MS2 gives HgCd2S2Se [P3m1] a formation energy from the elements of -0.48 eV atom⁻¹.
r²SCAN gives zirconium tantalum carbide (ZrTa4C5) [R-3m] (uniaxial strain ∥ [0001]: +2.4%, transverse dimensions constant) a density of states within about 0.2 eV of the Fermi energy of 0.283 states/eV per atom, an E_strain of 11.07 meV/atom and a uniaxial stress (tension positive) of 12.69 GPa.